Computed values

In the lab, GeS2 (phase not stated) shows a density of 2.94 g/cm³ (287 K) and a cohesive energy of 3.63 eV per atom (heats of formation). PBE predicts that GeS2 in Pmc2_1, #26 has a density of 2.64 g/cm³, an energy above competing phases of 52 meV/atom and a cohesive energy of 3.57 eV/atom. r²SCAN gives CsK2Au5 in P63/mmc a density of 9.43 g/cm³, an energy above competing phases of 44 meV/atom, a cohesive energy of 2.74 eV/atom and a states at Fermi level of 0.36 per eV per atom. r²SCAN predicts that Th2RuSi3 in Imm2, #44 has a density of 8.73 g/cm³, an energy above competing phases of 51 meV/atom, a cohesive energy of 6.17 eV/atom and a states at Fermi level of 0.45 per eV per atom. optB86b-vdW predicts that (SeOCl2)(BrCl)2 in P1, #1 has a density of 2.83 g/cm³ and an energy above competing phases of 61 meV/atom.